Simulation summary

r²SCAN+rVV10 on rescaled rev-vdW-DF2 geometries gives the Ru(10-10) slab with a single Ti-for-Ru substitution at 3.0 Å depth (remark: the same calculation in rev-vdW-DF2 missed its lab check on pure metals) a substitution energy E_sub (Ti on the Ru site, elemental solid reference states) of -1.43 eV and an E_seg (vs. equivalent site 4.6 Å deep, negative when this site is preferred) of -0.27 eV.

ωB97X-D3(BJ) gives gaseous Sn(C2H5)Cl3 a μ_tot of 3.71 D.

LC-ωPBE-D3(BJ)/SMD//B3LYP-D4 with no outer waters predicts that the aqueous conversion of [Fe(CN)3(H2O)3]⁻ (octahedral, quintet, ligand bound by 3 C) to [Fe(CN)3(H2O)2]⁻ (trigonal bipyramidal, quintet, ligand bound by 3 C) (balanced by liquid water; ligand, in any protonation state: cyanide) (remark: not checked against measurements; a species may have a lower form) has a Gibbs energy change under standard-state conditions at 25 °C of -15.1 kJ/mol.

r²SCAN+rVV10 gives the reaction HF(g) → F(surface) + 1/2 H2(g) on initially bare Si(100), with buckled dimers (p(2×2)), after adsorbing 5.1 F per nm² (1.18 nm² cell) (remark: this method missed its lab check on metals) a cumulative average reaction energy up to this coverage, starting from zero of -2.06 eV.

RPBE + dilute-defect thermodynamics gives a native Al interstitial (Al(i)) in Al2Ca intermetallic in Fd-3m ((Al-Al)_Al split interstitial, lowest-energy form found) (remark: not checked against measurements) an effective formation energy at 300 °C in the stoichiometric crystal of 2.85 eV, an apparent activation energy of defect formation at 300 °C for a 0.2 at.% Al excess of 2.46 eV and an apparent activation energy of defect formation at 300 °C for a 0.2 at.% Ca excess of 3.42 eV.

optB88-vdW//rev-vdW-DF2 gives the reaction H2O* → OH* + H* on Ni(111) (remark: not checked against measurements) a reaction energy for separately adsorbed reactants and products of -0.45 eV.

HSE06//r²SCAN+rVV10 gives aminated (001) monoclinic HfO2 covered by 3.8 bridging NH2 and 3.8 bridging OH per square nanometre (1.05 nm² slab cell) a HOMO level of the slab's upper half relative to vacuum of -6.60 eV and a LUMO level of the upper half of the slab relative to vacuum of -1.32 eV.

ωB97M-V//r²SCAN+rVV10 with a CCSD(T) cluster correction gives the etch step (*O)2(*S)SiF + HCl(g) → (*O)(*S)SiClF + *OH (HCl breaking the Si-O back bond; S in place of one of the site's O neighbours) on OH-terminated α-cristobalite SiO2(101) (4.9 single silanols/nm²) (1.63 nm² slab cell) (remark: not checked against measurements) a reactant adsorption energy before reaction (negative means binding) of -0.26 eV and a ΔE from the separated reactants to the product of 0.88 eV.

B2GP-PLYP-D3(BJ)//ωB97X-D3(BJ) predicts that the gas-phase ion-pair formation e⁻ + SiMe3(OPh) → SiMe2(OPh)⁺ + CH3⁻ + e⁻ (remark: not checked against measurements) has a reaction threshold energy from thermochemistry at 0 K of 9.95 eV.

ωB97M-V//ωB97X-D3(BJ) gives the gas-phase dissociative ionization e⁻ + Cu(NMe2)2 → Cu(NMe2) + NMe2⁺ + 2 e⁻ (remark: not checked against measurements; a ground state's spin is unsure; the ion is taken intact, though it has a lower isomer) a reaction threshold energy from thermochemistry at 0 K of 11.27 eV.

LAK on r²SCAN geometries predicts that an O atom (bonded to 2 In, 1 Ga and 1 Zn; 2.59 Å from the defect) at an O vacancy (charge 0; the missing O was bonded to 1 In, 1 Ga and 2 Zn; nearest metals Ga at 1.7 Å, In at 1.8 Å, Zn at 1.9 Å, Zn at 2.8 Å and Zn at 2.9 Å) in a-In–Ga–Zn–O with cation ratio In:Ga:Zn = 5:1:6 (remark: such values missed their lab check; a learned potential made the glass) has a ¹⁷O C_Q of -1.76 MHz.

HSE06-D3(BJ)//r²SCAN+rVV10 gives the reaction O-H* + HfCl4 → O-HfCl3* + HCl at a full inhibitor layer of bis(dimethylamino)dimethylsilane (bound by SiMe2(NMe2)2 + H* → SiC4H12N* + C2H7N; 2.0 per nm²) on amorphous TiO2 with 4.1×10¹⁴ OH/cm² (in-plane cell area 1.46 nm²) (remark: not checked against measurements; from a constrained structure, not a true saddle; one patch of a glass that a learned potential made; the products lie above the transition state) a saddle-point energy relative to the isolated reactants of -0.80 eV and an inhibitor-induced shift in transition-state energy (inhibited minus uninhibited surface, each at its best site) of 0.88 eV.